DFT results

| Compound | Space group | System | Functional | Result |
|---|---|---|---|---|
| Al3O6Sc | Cm | - | hybrid DFT (HSE06) | calculated E_g (direct) 6.37 eV |
| GeLi2NiO4 | C2/m | - | hybrid DFT (HSE06) | largest atom-resolved magnetic moment 1.69 μB; saturation magnetization 0.00 T; FM stabilisation energy against the most favourable competing order -4 meV per magnetic atom |
| MoNb3TiV7 | Cm | - | DFT (r2SCAN) | heat of formation -0.05 eV/atom |
| O4SnTi | Cmmm | - | DFT (r2SCAN) | ρ 5.67 g/cm³; energy relative to the most stable decomposition products 25 meV atom⁻¹; cohesive energy (E_coh) 5.79 eV/atom |
| pseudowollastonite (calcium metasilicate) | C2/c | (1 1 2) surface | DFT (r2SCAN) | surface formation energy 0.86 J m-2 |
| Br3GeI3Na2Sn | P2_1/m | - | r2SCAN+rVV10 | ρ 4.29 g/cm³; energy relative to the most stable decomposition products 57 meV atom⁻¹; cohesive energy (E_coh) 2.82 eV/atom |
| Ge11N6Sr14 | Pmmn | (0 1 0) surface | r2SCAN+rVV10 | surface formation energy 0.96 J m-2 |
| dimorphite (tetraarsenic trisulfide) | - | temperature: 600, bands: hse06, doping: 21 | Boltzmann transport with scattering in proportion to the density of states (r2SCAN's bands fitted to HSE06's, with spin-orbit coupling) | thermoelectric power for 10²¹ electrons/cm³ at 600 K assuming a relaxation time inversely proportional to the density of states -19 uV/K; Seebeck coefficient α with DOS-proportional scattering at a p-type doping level of 10²¹ cm⁻³ and 600 K 38 uV/K |